Computed values

Sn3GeO8 (Pmmm), Sb substituting for Sn (site 3 of 3), 1 in 6; DFT (PBEsol); unit-cell edge length a: 3.160 angstrom; lattice parameter b: 6.677 angstrom; c-axis length: 6.695 angstrom; avg. dopant–NN distance (6 neighbors): 2.040 angstrom; relative change in mean atomic volume: 1.826 %